Computed values

| Crystal | Space group | Case | Theory | Remark | Result |
|---|---|---|---|---|---|
| SeTe₂Zn₃ | P6₃mc, No. 186 | - | r2SCAN | - | mh* (harmonic average over directions) 0.276 m_e |
| Cl₆GeKV | P312, No. 149 | (112̄0)-oriented surface, 9.8 Å film | r2SCAN | - | surface energy per unit area 0.1 J/m² |
| Ag₃Pd₄Te | I4/mmm, No. 139 | - | PBEsol+DMFT | - | largest paramagnetic-state d-shell local moment at long times 0.019 Bohr magnetons; maximum short-time (τ = 0) d-shell moment 0.616 Bohr magnetons |
| PdNiSn4 | P21/c | - | PBEsol | without LO-TO splitting | highest phonon wavenumber at q = 0 (without LO–TO splitting) 234 cm^-1 |
| NaCl-type ScSe | - | (110)-oriented surface, 21.0 Å film | HSE06 | doubtful: it includes the strain energy of another functional's geometry | surface energy per unit area 0.8 J/m² |
| Nb₄NiPt₃ | Fmm2, No. 42 | - | r2SCAN | - | volume per atom 16 Å³ per atom |
| O₅Ta₂ | Cmmm, No. 65 | Au_{Ta} defect, 1 in 8 | r2SCAN+D3(BJ)-ATM | - | substitution energy 13.1 eV |
| NiGeO3 | R-3 | (0001) surface, 9.1 Å film | N12 | - | E_vac − E_VBM 5.2 eV |
| Au13Cu3 | Amm2 | - | r2SCAN | - | lattice parameter along the a axis 7.732 Å; cell parameter along the b axis 8.230 Å; lattice parameter c 8.326 Å |
| Rh3CoNi3Al7 | P1 | neutral Co-on-Ni antisite (next to 8 Al, 2 Co and 4 Rh), 28-atom cell, from the pure elements | HSE06 | doubtful: it includes the strain energy of another functional's geometry | energy of formation 0.2 eV |
| Mo₂TaTi | P4mm, No. 99 | - | EAM (force field) | - | single-crystal elastic constant C44 100.2 GPa; Poisson's ratio (Hill) 0.313; longitudinal sound speed in the polycrystalline material 5.437 km/s; transverse elastic wave velocity in the polycrystal 2.839 km/s; Debye temperature from elastic wave velocities 371.2 K |
| Sc6Pd2Ga3Sn | I4mm | - | HSE06 | - | volume per atom 19 Å³ per atom |
| Hf2S | P-3m1 | W substituting for Hf, 1 in 18 | r2SCAN+SOC | - | DOS within ~0.4 eV of EF 0.388 states/eV per atom |
| Co₂Si₂Zr | I4/mmm, No. 139 | Na_{Zr} defect, 1 in 5 | r2SCAN | - | DOS within ~0.4 eV of EF 0.458 states/eV per atom |
| SrCa5Zn4 | P4/mmm | (110) surface, 5.2 Å film | HSE06 | - | calculated energy band gap 0.0 eV |
| Au₂Ga₂SnSr | P3̄m1, No. 164 | (112̄0)-oriented surface, 9.0 Å film | PET-OMat-S (machine-learned potential) | - | surface energy per unit area 0.5 J/m² |
| CaGa₆Ni | P4/mmm, No. 123 | - | r2SCAN | - | DOS within ~0.4 eV of EF 0.257 states/eV per atom |
| FrLuS₂ | R3̄m, No. 166 | - | LDA | - | calculated direct band gap 2.067 eV |
| CrF₆Tl₂ | P3̄m1, No. 164 | - | r2SCAN | - | lattice parameter along the a axis 5.789 Å; lattice parameter c 4.776 Å; volumetric mass density 6.884 g/cc; mean NN distance 2.079 Å; shortest interatomic distance 1.837 Å |
| Pt5AgZn6 | Cmmm | neutral Pt vacancy (site 3 of 3), 36-atom cell | r2SCAN | - | average outward breathing displacement of the defect's nearest neighbours -0.020 Å; maximum host-atom displacement 0.072 Å |
| AgCuF₆ | R3̄, No. 148 | (112̄0)-oriented surface, 5.2 Å film | HSE06 | - | calculated energy band gap 2.0 eV |
| AlPd₆Sn₂ | P6̄2m, No. 189 | - | MS-B86bl | - | DOS within ~0.4 eV of EF 0.324 states/eV per atom |
| Sc7Ga3N2 | Cmmm | neutral Ga-on-N antisite, 24-atom cell, from the pure elements | PBEsol | - | energy of formation 6.1 eV |
| Te₆Zr₅ | P3̄m1, No. 164 | P_{Te} defect (site 3 of 3), 1 in 18 | PBEsol | - | substitution energy 0.0 eV |